r2SCAN meta-GGA gives ZrCuP [P4/nmm] a bare Drude plasma energy of 3.20 eV, a minimum unscreened plasma energy over polarizations of 3.03 eV, a lowest bulk plasmon energy of 18.68 eV, a solar energy absorption of an opaque layer of 47 %, a luminous transmittance of a 10 nm thick film of 25 % and a hyperbolic spectral bandwidth Δ(ħω) of 0.00 eV. r2SCAN meta-GGA predicts that YPt2Al [Pnma] has a bare Drude plasma energy of 3.54 eV, a minimum unscreened plasma energy over polarizations of 2.96 eV, a lowest bulk plasmon energy of 14.13 eV, a solar energy absorption of an opaque layer of 44 %, a luminous transmittance of a 10 nm thick film of 23 % and a hyperbolic spectral bandwidth Δ(ħω) of 0.00 eV.